Simulation summary

ligand loss from adsorbed Rh(cyclo[C(CHCH3)CHCHCHCH])(chd) to give Rh(chd)* and cyclo[C(CHCH3)CHCHCHCH]* on Rh(100), chd: 1,3-cyclohexadiene | rev-vdW-DF2 (remark: this method missed its lab check; a bond is so stretched that an adsorbate may be little more than its pieces; an adsorbate's ring lies on the surface, and has nearly left its metal; the barrier may be far too high, as the path may not begin at the reactant's lowest pose; the path may not begin at the reactant's pose; DFT didn't follow the whole path) | activation barrier from the adsorbed reactant 0.48 eV
bare InP(111)A-(2×2), reaction Sb2(g) → Sb2* (adsorption of a growth species), 1.80 nm² surface cell | rev-vdW-DF2//r2SCAN+rVV10 (remark: not checked against measurements) | adsorption energy (negative if bound) -1.89 eV
polar orthorhombic (Pca21) ZrO2 with Y on 6.25% of the cation sites and W on 3.12% of the cation sites, stress-free, one quasi-random Zr29Y2WO64 cell, uniform polarization reversal through the tetragonal structure | r2SCAN meta-GGA (remark: the same calculation in r2SCAN+rVV10 missed its lab check; real films switch at far lower fields) | intrinsic coercive field from the path's steepest slope (forward) 7.9 MV/cm | intrinsic coercive field from the path's steepest slope (backward) 7.4 MV/cm
HfSiO4 [I41/amd], Ti on Hf's site, charge -2, spin 1, about Cs symmetry, nucleus: Ti with 8 O at 2.12 to 2.71 Å, part of the defect and with the most spin | HSE06 hybrid DFT (remark: transition-metal guests' couplings missed their lab check; the orbital term is left out, and may be large) | axial ⁴⁷Ti hyperfine coupling b (A∥ = a + 2b) -4.75 MHz
a-SiO2 with OH coverage of 4.1 nm⁻², surface O atom (bonded to Si, and to Si of the adsorbate; 0.3 Å below the adsorbate-free surface's top heavy atom; one of 2 alike) beside the adsorbed product of the step O-H* + O-SiF3* → (O)2SiF2* + HF (earlier: SiF4 binds at O-H and loses F as HF), adsorbate coverage of 0.69 per nm² | PBEsol ΔSCF on r2SCAN+rVV10 geometries (remark: its lab check passed, but had no case like this; one small patch, and a learned potential made the glass; the surface is metastable, as it has a lower form; the product may have lower forms) | core-level O 1s binding energy (from the vacuum level of the adsorbate-free surface, calibrated to one measured line) 538.85 eV | core-level O 1s binding-energy shift (relative to the substrate's own line) 0.69 eV
Cl2 adsorbed on bare wurtzite ZnO(10-10), coverage 0.75 per nm², intact | HSE06-D3//r2SCAN+rVV10 (remark: not checked against measurements; at best metastable, as a reacted form is lower in r2SCAN+rVV10) | adsorption energy (negative if bound) -0.71 eV
monoclinic HfO2 [P21/c], Ba on Hf's site next to Nb on Hf's site, charge 0, spin 1/2, about C1 symmetry, nucleus: O with 1 O at 2.04 Å and 4 Hf at 2.13 to 2.77 Å, with the most spin | HSE06 hybrid DFT (remark: this charge is never the stable one) | isotropic ¹⁷O hyperfine coupling a -82.9 MHz | axial ¹⁷O hyperfine coupling b (A∥ = a + 2b) -87.7 MHz | quadrupole coupling eQVzz/h of ¹⁷O -7.50 MHz | field-gradient asymmetry η 0.11 | net spin on the atom (in its Voronoi cell) 0.532 electrons | net s spin on the atom (in its PAW sphere) 0.014 electrons
non-crystalline Ga-Zn oxide of metal composition Ga:Zn = 1:5, O atom (bonded to 1 Ga and 2 Zn; to 1 Ga and 3 Zn without the defect; 3.26 Å from the defect) at an O vacancy holding two H (charge 0; as two H on metals; the missing O was bonded to 2 Ga and 1 Zn; nearest metals Ga at 1.8 Å, Zn at 2.0 Å, Ga at 2.8 Å, Zn at 3.2 Å and Zn at 3.3 Å) | r2SCAN meta-GGA (remark: such values missed their lab check; a learned potential made the glass; includes a lasting rearrangement of the glass) | quadrupole coupling C_Q of ¹⁷O 2.95 MHz | field-gradient asymmetry η 0.88
tetragonal MgSe2Zn [P-4m2], point defect Ni_i, alloy with ordered site occupancies | DD-RSH-CAM (remark: a lower state may be missing; a further charge may be stable; this method missed its lab check) | highest stable charge 2 e | lowest stable charge 0.00 e
adsorbed B monomer on the clean (001) surface of beta-Mo2N | r2SCAN+rVV10 (remark: this method missed its lab check on barriers; the slab's magnetism may be an artefact) | hopping diffusion barrier in the easiest direction 2.566 eV
interstitial O near the interface of amorphous Al2O3 on amorphous InGaZnO4, 1.5 Å into the amorphous InGaZnO4 from interface 2, bonded to 1 Al + 1 O at charge 0, bonded to 1 Al + 2 In at charge -2, Fermi level at the VBM of amorphous InGaZnO4, against O2 molecules | r2SCAN meta-GGA (remark: one site in one model; not checked against measurements) | formation energy (charge 0) 1.03 eV
otherwise clean Si(001)-2×1 with one C atom occupying the closest equivalent top site that is not bonded to the site, reaction PH2* → PH* + H* (decomposition of an adsorbed fragment; the group's H moves to a surface Si atom that is two bonds from its site) at the two atoms of one dimer (Si-PH2 and Si-H), 2.36 nm² surface cell | rev-vdW-DF2//r2SCAN+rVV10 (remark: not checked against measurements; a bare dimer is flat rather than buckled in some state) | reaction energy (to the product, at the best site found) -0.44 eV
excess carbon atom in a-Ta50N32O18, averaged over supercells, no ZPE correction | r2SCAN meta-GGA (remark: not checked against measurements; a most stable site has a host atom moved to another place, and a lower one may have been missed; a cell of the glass isn't fully settled; the settled glass's own saddles weren't calculated, which makes the barrier unsure; leaves out a cell with no converged saddle; for H in metallic glasses such barriers are mostly above the measured ones; a learned potential made the glass) | activation energy of diffusion 3.61 eV
aqueous Si-N bond scission in Si(NHSiH3)F2-NHSiH3 (a cluster representing silicon nitride) by H3PO4 in the presence of H3O⁺, microsolvated by 3 additional H2O, c(preassociated etchant) = 1 mol/L, associative path | r2SCAN-D4/SMD//B3LYP-D4 (remark: this method missed its lab check; ωB97M-V's Si-N barriers are far below those from measured etch rates) | Gibbs energy barrier at 25 °C (largest rise from the reactants or any minimum reached first) 51.9 kJ/mol | log10 of the Eyring rate per bond in s⁻¹ (25 °C, 1 mol/L of preassociated etchant) 3.7
In-Ga-Zn oxide (amorphous, 1:4:1 metal atomic ratio), O atom (neighbours Ga at 1.80 Å (which has 4 O), Ga at 1.83 Å (5 O); 2.92 Å from the defect) at an O vacancy holding one H (charge -1; as H on metal; the missing O was bonded to 3 Ga; nearest metals Ga at 1.7 Å, Ga at 1.7 Å, Ga at 1.7 Å, Ga at 3.5 Å and Ga at 3.7 Å) | r2SCAN meta-GGA (remark: such values missed their lab check; a learned potential made the glass; metals trap two of the electrons, and in HSE06 such forms are almost never as stable as charge +1) | quadrupole coupling C_Q of ¹⁷O -7.50 MHz | field-gradient asymmetry η 0.18
gaseous IrCp(C4H6), name: (butadiene)(cyclopentadienyl)iridium | binary-encounter-Bethe (BEB) theory on G0W0 levels//ωB97X-D3(BJ) (remark: not checked against measurements) | peak total electron-impact ionization cross section 31.3 Å² | electron energy at the peak of the ionization cross section 69 eV
the gas-phase dissociative ionization e⁻ + NbCl5(NCMe) → NbCl5⁺ + MeCN + 2 e⁻, NCMe: acetonitrile | r2SCAN-D4//ωB97X-D3(BJ) (remark: not checked against measurements) | thermochemical threshold energy at 0 K 10.75 eV
bare silicon (001) surface with a 2×1 reconstruction, band of the bend of SiH bonded to Ge and two Si (2 modes per cell) at the reacting site after the step Si2H6(g) → Si2H5* + H* (at the two atoms of one dimer (bare Si and bare Ge)), cell area 2.4 nm² | rev-vdW-DF2 (remark: not checked against measurements; the product may have lower forms) | infrared intensity (per cell, field normal to the surface) 0.3 km/mol
Co(CH2CHCH2)(CO)3* + H* -> Co(CO)3* + CH3CHCH2* on Co/Si-terminated CoSi2 (110) | harmonic transition-state theory on r2SCAN+rVV10//rev-vdW-DF2 (remark: the same calculation in rev-vdW-DF2 missed its lab check on barriers; the path may rise further; only an estimate, as no saddle converged) | log10 of the backward rate constant in s⁻¹ (300 °C, per site at unit coverages) -17.5
outward diffusion of H at the N-terminated ε-TaN(10-11) surface, 1.2 H atoms/nm², from its most stable site up to 2.15 Å deep to that on the surface, no tunneling | BEEF-vdW + harmonic transition-state theory on rescaled rev-vdW-DF2 geometries and vibrations (remark: not checked against measurements) | log10 of the rate constant in s⁻¹ (200 °C) 12.9 | log10 of the rate constant in s⁻¹ (300 °C) 13.0 | log10 of the rate constant in s⁻¹ (400 °C) 13.0
non-crystalline In-Zn oxide of metal composition In:Zn = 1:2, Zn atom (bonded to 4 O; 3.18 Å from the defect) at an O vacancy holding one H (charge -1; as H on metal; the missing O was bonded to 4 Zn; nearest metals Zn at 1.7 Å, Zn at 1.7 Å, Zn at 1.9 Å, Zn at 2.3 Å and Zn at 3.2 Å) | LAK on r2SCAN geometries (remark: such values missed their lab check; a learned potential made the glass; it may ionize in a larger cell; metals trap two of the electrons, and in HSE06 such forms are almost never as stable as charge +1) | quadrupole coupling C_Q of ⁶⁷Zn -21.4 MHz
additional Co atom in organosilicate glass (SiCOH) containing one CH3 group for every three Si, q = +2 e, Fermi level in mid-gap, arithmetic mean over the global-minimum sites of the cells | DD-PBE0 on r2SCAN geometries (remark: not checked against measurements; the glass is a bond-switching model) | solution energy (against a free Co atom) -1.06 eV
tetragonal Al3Os2 [I4/mmm], free-standing (110) slab, 1.1 nm thick,, decomposed using atomic-sphere projections, conduction along [1-10] at 300 K, film of 5 atomic planes | r2SCAN meta-GGA | share of the ballistic conductance (layer 1 from the top, Al/Os) 30.0 % | share of the ballistic conductance (layer 2 from the top, Al/Os) 14.2 % | share of the ballistic conductance (layer 3 from the top, Al/Os) 11.7 %
bare GaAs(110), surface Ga atom (bonded to 3 As, and to O of the adsorbate; 0.5 Å below the adsorbate-free surface's top heavy atom; one of 2 alike) beside intact adsorbed Si(OEt)4, coverage 0.74 per nm² | r2SCAN ΔSCF on r2SCAN+rVV10 geometries (remark: its lab check passed, but had no case like this; its calibration, in a metal, may not carry over) | core-level Ga 2p3/2 binding energy (from the vacuum level of the adsorbate-free surface, calibrated to one measured line) 1122.10 eV